Q: What does RPBE ΔSCF on r2SCAN+rVV10 geometries give for an O atom (bonded to 3 Ir of the surface) of reacted N2O (split into N2 (on Ir) and O (on Ir)) on clean (111) surface of iridium (coverage = 0.98/nm2) (remark: not checked against measurements; other products may be lower)?
A: The O 1s core-level shift (CLS) from O bound to N in gas-phase N2O after conversion to the vacuum scale by adding the adsorbate-free surface's work function is -6.01 eV.